compound  symmetry  theory  result
C14H8N4S6  P-1, triclinic  r2SCAN+rVV10  effective hole mass along a direction 4° from the a axis 0.91 m0; hole effective mass at 6° from the normal to the ac plane 5.9 m0
Li2Mn3I8  R-3m, rhombohedral  r2SCAN+U+rVV10  effective hole mass parallel to the ab plane 1.3 m0